Simulation summary

1. orthorhombic BaMnSe$_4$Sn in Fdd2: r2SCAN+rVV10 CBM effective mass 2.00 m_e
2. cubic AuGeLi$_2$ in F-43m: r2SCAN Au 5d PDOS per atom integrated over occupied states 9.7, normalized first moment of the occupied Au 5d projected density of states about E$_F$ -5.03 eV, Ge 4s PDOS per atom integrated over occupied states 1.6, normalized first moment of the occupied Ge 4s projected density of states about E$_F$ -8.68 eV, Ge 4p PDOS per atom integrated over occupied states 3.6, normalized first moment of the occupied Ge 4p projected density of states about E$_F$ -2.93 eV